Simulation summary

Co6PtGe4 (cobalt platinum germanide) (P3m1, No. 156), ε_biax = +3% in the (0001) plane
functional: PET-OMat-S (machine-learned potential)
E_strain: 16.92 meV per atom
average of the two in-plane principal stresses (tension taken as positive): 6.669 GPa